First-principles data

Ca2CoCuN2 in Pmmm, Ni substituting for Co, 1 in 4 by r2SCAN meta-GGA → lattice parameter along the a axis 3.532 Å, b 3.694 Å, lattice parameter c 6.891 Å, average distance from the impurity site to the 2 nearest atoms 1.782 Å, volume change per atom -0.340 %
NiAu4Sn10(10-11) in R-3m, rhombohedral, d_slab = 7.9 Å by SOGGA → electronic density of states near the Fermi level (within about 0.2 eV) 0.464 states/eV per atom